1. Ti4WIn3 (space group P4/mmm, tetragonal): DFT-HSE06 DOS near E_F (about ±0.4 eV) 0.520 states/eV per atom
2. La2MnZnN (space group P4/mmm, tetragonal), neutral vacancy on the N sublattice (VN), 30-atom cell: DFT-r2SCAN DOS near E_F (about ±0.4 eV) 0.605 states/eV per atom, M_tot per cell 0.001 μ_B, largest local magnetic moment (spin contribution) 3.528 μ_B
3. Ag2Cu7 (space group C2/m), neutral N interstitial, 27-atom cell: SOGGA DOS near E_F (about ±0.4 eV) 0.296 states/eV per atom
4. NbPt12Zn3 (space group P4/mmm), Au substituting for Pt (site 1 of 5), 1 in 24: DFT-r2SCAN DOS near E_F (about ±0.4 eV) 0.617 states/eV per atom
5. ordered In0.6Ga0.4Te (space group C2/m, monoclinic), neutral In on the Te site (InTe) (site 1 of 3), 30-atom cell: DFT-PBEsol DOS near E_F (about ±0.4 eV) 0.359 states/eV per atom
6. MgYIr4 (space group F-43m, cubic), neutral Mg on the Ir site (MgIr), 24-atom cell: r2SCAN+SOC DOS near E_F (about ±0.4 eV) 0.683 states/eV per atom
7. HfPd2P2 (space group P-3m1, trigonal), neutral vacancy on the Pd sublattice (VPd), 30-atom cell: LAK DOS near E_F (about ±0.4 eV) 0.539 states/eV per atom
8. Sr2CuO3 (distrontium cuprate) (space group Immm, orthorhombic), Sb-on-Cu substitution (SbCu), 1 in 5: r2SCAN+D3(BJ) (remark: doubtful: the average over energy may be far from the value at the Fermi level itself, and can even change the other way) DOS near E_F (about ±0.4 eV) 0.142 states/eV per atom
9. TiMn2Sb (space group Fm-3m, cubic), Bi-on-Sb substitution (BiSb), 1 in 8: DFT-r2SCAN (remark: doubtful) DOS near E_F (about ±0.4 eV) 0.623 states/eV per atom, spin polarization ratio near the Fermi energy -36.07 %, M_tot per cell 36.69 μ_B, largest local magnetic moment (spin contribution) 2.954 μ_B
10. V5Al2C3 (space group R-3m, rhombohedral), neutral native C interstitial (C_i), 40-atom cell: DFT-r2SCAN DOS near E_F (about ±0.4 eV) 0.511 states/eV per atom
11. Ba9In4N (space group P-1): DFT-HSE06 DOS near E_F (about ±0.4 eV) 0.873 states/eV per atom
12. L10 NiPt (space group P4/mmm), Pd substituting for Ni, 1 in 16: DFT-PBEsol DOS near E_F (about ±0.4 eV) 1.507 states/eV per atom, spin polarization ratio near the Fermi energy -32.57 %, M_tot per cell 15.32 μ_B, largest local magnetic moment (spin contribution) 0.738 μ_B
13. HfMoN (space group P4/nmm, tetragonal), Zr-on-Hf substitution (ZrHf), 12.5% Zr: HISS DOS near E_F (about ±0.4 eV) 0.276 states/eV per atom
14. SrRuIr2Ga4 (space group R-3m, rhombohedral), Ca-on-Sr substitution (CaSr), 1 in 4: DFT-r2SCAN DOS near E_F (about ±0.4 eV) 0.355 states/eV per atom
15. RuAl6 (space group Cmcm, orthorhombic), In-on-Al substitution (InAl) (site 3 of 3), 1 in 24: DFT-r2SCAN DOS near E_F (about ±0.4 eV) 0.258 states/eV per atom
16. Ti2Ni (space group Fd-3m), Ag substituting for Ni, 1 in 8: DFT (LDA) DOS near E_F (about ±0.4 eV) 1.479 states/eV per atom
17. Zr6RhSn (space group Pm-3, cubic): TM DOS near E_F (about ±0.4 eV) 1.167 states/eV per atom
18. Hf2S (dihafnium sulfide) (space group P63/mmc, hexagonal), Sb-on-Hf substitution (SbHf), 1 in 16: optPBE-vdW DOS near E_F (about ±0.4 eV) 0.494 states/eV per atom
19. Y3Ag2Al7 (space group C2/m, monoclinic), Cd-on-Al substitution (CdAl) (6-fold site), 1 in 21: r2SCAN+SOC DOS near E_F (about ±0.4 eV) 0.365 states/eV per atom
20. TiCr2 (space group Fd-3m, cubic), Sb-on-Cr substitution (SbCr), 1 in 16: r2SCAN-L DOS near E_F (about ±0.4 eV) 0.829 states/eV per atom
21. CaIrO3 (space group Cmcm), Fe substituting for Ir, 1 in 6: DFT-PBEsol DOS near E_F (about ±0.4 eV) 0.523 states/eV per atom, spin polarization ratio near the Fermi energy -2.03 %, M_tot per cell 2.98 μ_B, largest local magnetic moment (spin contribution) 3.071 μ_B
22. Co2B (dicobalt boride) (space group I4/mcm, tetragonal), Be-on-Co substitution (BeCo), 1 in 16: DFT-PBEsol DOS near E_F (about ±0.4 eV) 0.998 states/eV per atom, spin polarization ratio near the Fermi energy -39.09 %, M_tot per cell 11.6 μ_B, largest local magnetic moment (spin contribution) 1.016 μ_B
23. Zr2Ni2Au (space group P4/mbm, tetragonal), W-on-Zr substitution (WZr), 1 in 12: rMS-RPBEl DOS near E_F (about ±0.4 eV) 0.686 states/eV per atom
24. Ag4Cu (space group P4/mmm, tetragonal): DFT-r2SCAN DOS near E_F (about ±0.4 eV) 0.265 states/eV per atom
25. HfTa2C2 (space group Immm, orthorhombic), neutral Ta on the Hf site (TaHf), 35-atom cell: DFT-PBEsol DOS near E_F (about ±0.4 eV) 0.328 states/eV per atom
26. Zr4GaAl (space group P4/mcc): DFT-r2SCAN DOS near E_F (about ±0.4 eV) 1.055 states/eV per atom
27. VMoS2Se2 (space group Cm, monoclinic): vdW-DF-cx DOS near E_F (about ±0.4 eV) 0.285 states/eV per atom, spin polarization ratio near the Fermi energy -25.58 %, largest local magnetic moment (spin contribution) 0.794 μ_B
28. Nb2GaC MAX phase (space group P63/mmc), Fe substituting for Ga, 25% Fe: rev-vdW-DF2 DOS near E_F (about ±0.4 eV) 0.459 states/eV per atom, spin polarization ratio near the Fermi energy -2.85 %, M_tot per cell 0.988 μ_B, largest local magnetic moment (spin contribution) 1.234 μ_B
29. CuAl2O4 (space group I41/amd), Sn substituting for Cu, 1 in 4: DFT-r2SCAN DOS near E_F (about ±0.4 eV) 0.296 states/eV per atom, spin polarization ratio near the Fermi energy -75.30 %, M_tot per cell 1 μ_B, largest local magnetic moment (spin contribution) 0.311 μ_B
30. Pd4Zn2GaSn (space group P4/mmm): optPBE-vdW DOS near E_F (about ±0.4 eV) 0.432 states/eV per atom
31. Hf4Ni4Si5Ge3 (space group Cm, monoclinic): DFT-PBEsol DOS near E_F (about ±0.4 eV) 0.267 states/eV per atom, highest Gamma-point phonon wavenumber of the calculated cell 512.2 cm⁻¹, ΔH_mix relative to HfNiSi2 (Cmcm) and HfNiGe2 (Cmcm) 17.70 meV per atom
32. Hf4SnC2Se (space group P-6m2, hexagonal), S-on-Se substitution (SSe), 1 in 4: HSE12s DOS near E_F (about ±0.4 eV) 0.257 states/eV per atom